DFT results

We ran LDA (VWN) on trigonal Ti2Se2STe (P3m1, #156) (remark: doubtful: it includes the strain energy of another functional's geometry) and found that its mixing energy relative to Ti2Se3Te and Ti2S3Te in the P3m1 structure is 2.868 meV per atom.
We ran MACE-MPA-0 (machine-learned potential) on trigonal Ti2SeS2Te (P3m1, #156) (remark: doubtful: it includes the strain energy of another functional's geometry) and found that its mixing energy relative to Ti2Se3Te and Ti2S3Te in the P3m1 structure is -20.26 meV per atom.